Task: estimate the SevenNet-0 (machine-learned potential) result for Ruddlesden-Popper Sr$_{2}$SnO$_{4}$ [I4/mmm] (-2.4% biaxial strain in the (100) plane).
Answer: energy difference ΔE with respect to the unstrained lattice 14.54 meV/atom and average in-plane stress (tensile positive) -6.541 GPa

Task: estimate the MACE-MPA-0 (machine-learned potential) result for Mg$_{2}$Zn$_{2}$SeTe$_{3}$ [Fmm2] (-0.5% uniaxial strain along [100]).
Answer: energy difference ΔE with respect to the unstrained lattice 0.108 meV/atom and tension-positive uniaxial stress -0.230 GPa

Task: estimate the PBE result for a two-dimensional crystal of SnBiSbTe$_{4}$ (+2% uniaxial strain in its plane, at right angles to a shortest lattice vector).
Answer: energy difference ΔE with respect to the unstrained lattice 2.037 meV/atom and σ$_{2D}$ (uniaxial, tensile positive) 1.370 N/m

Task: estimate the rigid-ion Morse (force field) result for MgO [R-3m] (+1.5% biaxial strain in the (0001) plane).
Answer: energy difference ΔE with respect to the unstrained lattice 4.699 meV/atom and average in-plane stress (tensile positive) 5.093 GPa

Q: What does MACE-MPA-0 (machine-learned potential) give for MgInAlO$_{4}$ [Imma] (-2.25% biaxial strain in the (001) plane, other dimensions held)?
A: The energy difference ΔE with respect to the unstrained lattice is 12.96 meV/atom and the average in-plane stress (tensile positive) is -8.423 GPa.

Task: estimate the PBEsol result for zinc-blende AlP [F-43m] (+0.8% uniaxial strain along [110]).
Answer: energy difference ΔE with respect to the unstrained lattice 0.489 meV/atom and tension-positive uniaxial stress 0.966 GPa

Q: What does PBE give for beta-FeB (+2% biaxial strain in the (001) plane, other dimensions held) (remark: doubtful)?
A: The energy difference ΔE with respect to the unstrained lattice is 11.79 meV/atom.

Task: estimate the SevenNet-0 (machine-learned potential) result for MnGa$_{4}$ [Im-3m] (+3% uniaxial strain along [111]).
Answer: energy difference ΔE with respect to the unstrained lattice 3.905 meV/atom and tension-positive uniaxial stress 2.399 GPa

Task: estimate the PBEsol result for a sheet of Mo2Te3S (+4.8% biaxial strain in its plane).
Answer: energy difference ΔE with respect to the unstrained lattice 52.49 meV/atom and avg. in-plane σ$_{2D}$ (tension > 0) 4.886 N/m

Task: estimate the PET-MAD-S 1.6 (machine-learned potential) result for Ga3AlO6 [Cm] (+2% uniaxial strain along [010]).
Answer: energy difference ΔE with respect to the unstrained lattice 3.374 meV/atom and tension-positive uniaxial stress 5.316 GPa

Task: estimate the GFN1-xTB (tight binding) result for ordered CoGe$_{0.25}$Si$_{0.75}$ [R3] (-3% biaxial strain in the (10-10) plane, other dimensions held).
Answer: energy difference ΔE with respect to the unstrained lattice 31.36 meV/atom and average in-plane stress (tensile positive) -15.74 GPa

Q: What does PET-OMAD-S (machine-learned potential) give for ordered Mg$_{0.5}$Zn$_{0.5}$Se [P3m1] (+1.6% biaxial strain in the (0001) plane)?
A: The energy difference ΔE with respect to the unstrained lattice is 3.524 meV/atom and the average in-plane stress (tensile positive) is 1.402 GPa.

Task: estimate the MACE-MPA-0 (machine-learned potential) result for K$_{3}$CoF$_{6}$ [Fm-3m] (+1.5% biaxial strain in the (001) plane).
Answer: energy difference ΔE with respect to the unstrained lattice 1.554 meV/atom and average in-plane stress (tensile positive) 0.873 GPa

Task: estimate the SevenNet-0 (machine-learned potential) result for Hf$_{3}$Nb$_{3}$CrN$_{7}$ [Cm] (+1.5% biaxial strain in the (010) plane, other dimensions held).
Answer: energy difference ΔE with respect to the unstrained lattice 9.628 meV/atom and average in-plane stress (tensile positive) 8.940 GPa

Q: What does PET-OMAD-S+D3(BJ) (machine-learned potential) give for beta-Si3N4 [P63/m] (+1% biaxial strain in the (11-20) plane)?
A: The energy difference ΔE with respect to the unstrained lattice is 2.860 meV/atom and the average in-plane stress (tensile positive) is 4.393 GPa.

Task: estimate the r2SCAN result for WMoIrPt [Pmm2] (+2% uniaxial strain along [001]) (remark: doubtful).
Answer: energy difference ΔE with respect to the unstrained lattice 8.812 meV/atom

Task: estimate the rigid-ion Morse (force field) result for ScZnAlO$_{4}$ [R3m] (-3% biaxial strain in the (0001) plane, other dimensions held).
Answer: energy difference ΔE with respect to the unstrained lattice 30.18 meV/atom and average in-plane stress (tensile positive) -16.38 GPa

Q: What does PET-OMAD-S (machine-learned potential) give for TaVSi$_{4}$ [P2] (+1% biaxial strain in the (100) plane)?
A: The energy difference ΔE with respect to the unstrained lattice is 3.455 meV/atom and the average in-plane stress (tensile positive) is 4.043 GPa.

Task: estimate the PBEsol result for Sn4Ge3Si5 [Cm] (+3% biaxial strain in the (100) plane, other dimensions held).
Answer: energy difference ΔE with respect to the unstrained lattice 19.00 meV/atom and average in-plane stress (tensile positive) 3.647 GPa

Task: estimate the GFN1-xTB (tight binding) result for wurtzite CuI (+0.8% uniaxial strain along [0001]).
Answer: energy difference ΔE with respect to the unstrained lattice 0.397 meV/atom and tension-positive uniaxial stress 0.538 GPa

Q: What does MACE-MPA-0 (machine-learned potential) give for a two-dimensional crystal of HfVS$_{4}$ (-0.8% uniaxial strain in its plane, at right angles to a shortest lattice vector)?
A: The energy difference ΔE with respect to the unstrained lattice is 0.460 meV/atom and the σ$_{2D}$ (uniaxial, tensile positive) is -0.537 N/m.

Q: What does Stillinger-Weber (force field) give for Cd7SSe2Te4 [Cm] (+1.6% biaxial strain in the (001) plane, other dimensions held)?
A: The energy difference ΔE with respect to the unstrained lattice is 5.196 meV/atom and the average in-plane stress (tensile positive) is 1.653 GPa.

Q: What does CHGNet 0.3.0+D3(BJ) (machine-learned potential) give for a two-dimensional crystal of MoTe$_{2}$ (+1.6% uniaxial strain in its plane, at right angles to a shortest lattice vector)?
A: The energy difference ΔE with respect to the unstrained lattice is 1.553 meV/atom and the σ$_{2D}$ (uniaxial, tensile positive) is 0.855 N/m.

Task: estimate the SevenNet-0 (machine-learned potential) result for KLaTiO$_{4}$ [P4/nmm] (+1.6% biaxial strain in the (001) plane, other dimensions held).
Answer: energy difference ΔE with respect to the unstrained lattice 4.775 meV/atom and average in-plane stress (tensile positive) 3.122 GPa